First-principles data

Sc_ad on free-standing ML 2H-MoSe₂
functional: HSE06 hybrid DFT
remark: the same atoms are lower as another defect; such sites, shapes and spins missed their lab check
elevation of the scandium atom above the sheet's outer plane of atoms with charge -1: 1.24 Å
Bader charge of the Sc atom in charge state -1: 1.48 e